Simulation summary

| compound | case | method | remark | Q_Bader of Mo (ground state) [e] | Bader charge of Mo with the core hole (hole charge included) [e] | difference between the highest and lowest initial-state Mo 3d5/2 shifts of like atoms [eV] |
|---|---|---|---|---|---|---|
| pristine Mo(110) | surface Mo atom (bonded to 10 Mo, and to F of the adsorbate; level with the adsorbate-free surface's top heavy atom; one of 8 alike) beside the adsorbed product of the step WF5* → WF4* + F* (earlier: WF6 dissociates at its bond to F), adsorption density 0.89 nm⁻² | r2SCAN on r2SCAN+rVV10 geometries | the product may have lower forms | 0.25 | -0.17 | 0.18 |